Simulation summary

crystal, symmetry, case, theory, density of states within about 0.2 eV of the Fermi level [states/eV per atom]
AgCuNiSn, Ama2, "(010) surface, 13.4 Å film", r²SCAN+rVV10, 0.460